We ran HSE06 on r2SCAN geometries on an O atom (bonded to 2 In and 1 Zn; 2.50 Å from the defect) at an O vacancy holding one H (charge +1; as H on metal; the missing O was bonded to 2 In and 2 Ga; nearest metals Ga at 1.9 Å, In at 2.2 Å, Ga at 2.6 Å, In at 2.8 Å and In at 3.5 Å) in a-InGaZnO4 obtained at a quenching rate of 270 K ps⁻¹ (remark: such values missed their lab check; a learned potential made the glass) and found that its quadrupole coupling C_Q of ¹⁷O is 4.79 MHz. We ran DFT-r2SCAN on a substitutional N impurity at the F site in trigonal YOF (remark: the spin is unsure) and found that its unpaired electrons (charge +4) is 0.0, its unpaired electrons (charge +3) is 1, its unpaired electrons (charge +2) is 2, its unpaired electrons (charge +1) is 1, its unpaired electrons (charge -1) is 1 and its unpaired electrons (charge -2) is 0.0.